{"compound": "bare Ru(0001)", "system": "reaction Ru(C6H6)(chd) → C12H13Ru* + H* (by C-H scission; Ru(C6H6)(chd) = (benzene)(1,3-cyclohexadiene)ruthenium) at a full inhibitor layer of bis(dimethylamino)dimethylsilane (bound by SiMe2(NMe2)2 → SiC6H17N2* + ½ H2; 1.9 per nm²), 1.57 nm² cell, gas at 10 Pa", "method": "transition-state theory on optB88-vdW//r2SCAN+rVV10", "remark": "not checked against measurements; an unconfirmed saddle; assumes that the H is carried off; the inhibitors move aside, over an unknown barrier; with estimated vibrations", "common logarithm of the net per-site reaction rate in s⁻¹ at 150 °C, competition from other reactions ignored": -3.1, "common logarithm of the net per-site reaction rate in s⁻¹ at 250 °C, competition from other reactions ignored": -2.7, "common logarithm of the net per-site reaction rate in s⁻¹ at 350 °C, competition from other reactions ignored": -2.5}